Computed values

r²SCAN gives Ca₅Ag₂Sb (calcium silver antimonide) (space group I4/mcm, tetragonal) a shear modulus μ of 17.8 GPa, a Young's modulus E of 45.5 GPa, a Poisson's ratio ν of 0.28, a crystal density of 3.75 g/cm^3, a modulus of hydrostatic compression of 34.0 GPa and a universal elastic anisotropy (A_U) of 0.71.
r²SCAN predicts that VNiB (vanadium nickel boride) (space group Cmcm, orthorhombic) has a 3d-projected electron count per V site in the occupied bands of 3.9, an E_F-referenced center of mass of the occupied V 3d partial DOS of -2.68 eV, a 3d-projected electron count per Ni site in the occupied bands of 8.8, an E_F-referenced center of mass of the occupied Ni 3d partial DOS of -2.13 eV, a 2p-projected electron count per B site in the occupied bands of 2.7 and an E_F-referenced center of mass of the occupied B 2p partial DOS of -4.95 eV.
r²SCAN+rVV10 gives Pb₃O₄BF (space group Pbcm, orthorhombic) an electron mass parallel to the b-axis of 0.46 mₑ, an electron effective mass along the c axis of 0.80 mₑ and an electron effective mass m_e* along the a direction of 1.6 mₑ.
r²SCAN shifted to the HSE06 gap predicts that LiAgInF5 (space group C2/c) has an E_onset (direct absorption, α = 1/μm) of 5.21 eV, a calculated absorption onset relative to the band gap of 1.11 eV, an E_onset (direct absorption, α = 10/μm) of 7.35 eV, a direct optical absorption coefficient α at λ = 589 nm of 0.00 per μm and an ideal solar cell efficiency η (thickness L = 0.5 μm, direct absorption) of 0.0 %.
r²SCAN shifted to the HSE06 gap gives V₂TlSbO₈ (space group Pnma, orthorhombic) a n_∞ of 2.05, a high-frequency dielectric constant of 4.18, an index of refraction at 589 nm of 2.11, a double refraction at long wavelengths of 0.066, a Δn at 589 nm of 0.071 and an Abbe no. of 22.
r²SCAN predicts that Sc2PtGe2 (space group C2/m) has a Fermi-level density of states of 0.64 per eV per atom.
r²SCAN gives ScMnRh₂ intermetallic (space group P4/mmm, tetragonal) an atomic volume of 15.2 Å^3/atom.
r²SCAN gives ZnVTeO6 (space group C2/c) a V_zz(Zn) of 4.63 ×10²¹ V/m², a zinc electric field gradient (EFG) asymmetry parameter of 0.68, a modulus of the zinc nuclear quadrupole coupling e²Qq/h of 13.7 MHz, a highest Zn NQR frequency of 3.81 MHz, a V_zz(V) of 4.77 ×10²¹ V/m² and a vanadium electric field gradient (EFG) asymmetry parameter of 0.27.